Simulation summary

With r2SCAN, we obtain for the (101) IrMn8 surface (I4/mmm) an electron work function of 3.73 eV.
With r2SCAN, we obtain for the (101) PdNb2 surface (I4/mmm) an electron work function of 3.44 eV.
With r2SCAN, we obtain for the (011) TiMnCuS4 surface (Imma) an electron work function of 4.55 eV.
With r2SCAN+rVV10, we obtain for the (100) SnPb2Au surface (I-42m) an electron work function of 3.87 eV.
With r2SCAN+rVV10, we obtain for the (113) Ag6CaGe2 surface (P4/mmm) an electron work function of 4.16 eV.
Calculations on the (10-13) surface of RhB (P63/mmc) with r2SCAN yield an electron work function of 4.75 eV.
With r2SCAN, we obtain for the (112) PdNb3 surface (Cmmm) an electron work function of 4.47 eV.
With r2SCAN, we obtain for the (11-22) Sn3Hf5C surface (P63/mcm) an electron work function of 3.89 eV.